Simulation summary

- a-Si3N4 with 4.3 NH2/nm² and 4.3 NH/nm², reaction [C5H7O2]* + MoO2Cl2 → Cl* + [C5H7O2]MoO2Cl at a full inhibitor layer of acetylacetone (enol) (bound by Hacac + NH2* → C5H7O2* + NH3; 3.4 per nm²), less one molecule per cell,, 1.16 nm² cell: rev-vdW-DF2//r2SCAN+rVV10 (remark: not checked against measurements; its edge-sharing tetrahedra may be unusually reactive; one patch of a glass that a learned potential made; the slab has a lower form) transition-state energy (relative to the separated reactants) 1.72 eV, activation barrier (from the adsorbed state) 2.55 eV, reaction energy (from the separated reactants to the adsorbed products) 0.02 eV, reaction energy (from the separated reactants to the separated products) 0.01 eV
- one N atom replacing one O atom in amorphous In-Ga oxide (In:Ga atomic ratio 3:1), charge -1, as a nitride ion, with N bonded to Ga at 1.86 Å, In at 2.23 Å, In at 2.25 Å, In at 2.29 Å: r²SCAN (remark: a learned potential made the glass) highest harmonic wavenumber of the defect's atoms, with the host held 685 cm-1, Bader charge of that N -1.55 e
- non-crystalline InGaZnO4, O atom (bonded to 1 In, 1 Ga and 1 Zn at 1.85 to 2.10 Å), defect-free, quenched sample 2: r²SCAN (remark: such values missed their lab check; a learned potential made the glass) quadrupole coupling C_Q of ¹⁷O 4.87 MHz, field-gradient asymmetry η 0.71
- amorphous oxide of In and Zn in the atomic ratio 1:5, Zn atom (bonded to 4 O; 2.20 Å from the defect) at an O vacancy holding one H (charge +1; as H on metal; the missing O was bonded to 1 In and 4 Zn; nearest metals Zn at 1.8 Å, Zn at 2.2 Å, In at 2.2 Å, Zn at 2.6 Å and Zn at 2.7 Å): HSE06 on r2SCAN geometries (remark: such values missed their lab check; a learned potential made the glass) quadrupole coupling C_Q of ⁶⁷Zn 19.0 MHz